[HSE06-D3(BJ)//r2SCAN+rVV10] OH-terminated amorphous SiO2 (4.1 OH nm⁻²), reaction Ru(acac)2(CO)2 → Ru(acac)2(CO)* + CO (Ru(acac)2(CO)2 = bis(acetylacetonato)dicarbonylruthenium) at a full inhibitor layer of (dimethylamino)trimethylsilane (bound by SiMe3(NMe2) + H* → SiC3H9* + C2H7N; 2.8 per nm²), less one molecule per cell,, A = 1.45 nm² per cell (remark: not checked against measurements; an unconfirmed saddle; one patch of a glass that a learned potential made; the slab has a lower form): ETS relative to the separated reactants = 1.18 eV, change in transition-state energy on inhibition, inhibited minus uninhibited, most favourable site on each surface = 0.65 eV
[optB88-vdW//r2SCAN+rVV10] bare W(110) surface, reaction HfCp(NMe2)3 → Hf(C5H5)(NMe2)2* + NMe2* (HfCp(NMe2)3 = (cyclopentadienyl)tris(dimethylamido)hafnium) at a full inhibitor layer of trimethoxy(propyl)silane (bound by Si(nPr)(OMe)3 → SiC5H13O2* + CH2O* + ½ H2; 2.0 per nm²), A = 1.48 nm² per cell (remark: not checked against measurements; from a constrained structure, not a true saddle; the inhibitors move aside, over an unknown barrier): ETS relative to the separated reactants = 3.07 eV, Ea from the adsorbed state = 4.24 eV, change in transition-state energy on inhibition, inhibited minus uninhibited, most favourable site on each surface = 5.31 eV
[rev-vdW-DF2//r2SCAN+rVV10] bare Ru(0001) surface, reaction Ru(PhEt)(Et-chd) → Ru(PhEt)* + Et-chd* (Ru(PhEt)(Et-chd) = (1-ethyl-1,4-cyclohexadiene)(ethylbenzene)ruthenium) at a full inhibitor layer of acetic acid (bound by AcOH → C2H3O2* + ½ H2; 7.6 per nm²), less one molecule per cell,, A = 1.57 nm² per cell (remark: not checked against measurements; a surface atom is drawn up, over an unknown barrier; from a constrained structure, not a true saddle; its electronic state is in doubt): ETS relative to the separated reactants = 7.34 eV, Ea from the adsorbed state = 7.86 eV, change in transition-state energy on inhibition, inhibited minus uninhibited, most favourable site on each surface = 9.00 eV
[optB88-vdW//r2SCAN+rVV10] amorphous Si3N4 with 4.3 NH2 and 4.3 NH per 100 Å² of surface, reaction N-H* + APTES → N-Si(OEt)2(C3H8N)* + EtOH (APTES = (3-aminopropyl)triethoxysilane), A = 1.16 nm² per cell (remark: r2SCAN+rVV10 missed its lab check on barriers; a higher saddle may lie on the way; its edge-sharing tetrahedra may be unusually reactive; one patch of a glass that a learned potential made; the slab has a lower form): ETS relative to the separated reactants = -0.05 eV
[HSE06-D3(BJ)//r2SCAN+rVV10] amorphous Al2O3 with 7.2 OH per nm², reaction [CH3O3S]* + MoO2Cl2 → Cl* + [CH3O3S]MoO2Cl at a full inhibitor layer of methanesulfonic acid (bound by MeSO3H + OH* → CH3SO3* + H2O; 3.6 per nm²), 1.11 nm² cell (remark: not checked against measurements; from a constrained structure, not a true saddle; one patch of a glass that a learned potential made; the slab has a lower form; the true top may be higher): ETS relative to the separated reactants = 0.11 eV, Ea from the adsorbed state = 1.15 eV